DFT results

Cs2Pd4U6S17 (P4/mnc) was studied in r2SCAN shifted to the HSE06 gap, where its refractive index at long wavelengths equals 2.75, its electronic permittivity equals 7.57, its refractive index at 589 nm equals 3.45, its birefringence at long wavelengths equals 0.090, its birefringence at 589 nm equals 0.211 and its onset of direct absorption at 1 per μm equals 1.78 eV.

Within r2SCAN+U shifted to the HSE06 gap, LiMn$_2$O$_{10}$S$_2$ (P1, no. 1) is found to have a refractive index at long wavelengths of 2.43, an electronic permittivity of 5.93, a birefringence at long wavelengths of 1.666, a birefringence at 589 nm of 0.987, an onset of direct absorption at 1 per μm of 1.65 eV and a calculated onset above band gap of 0.00 eV.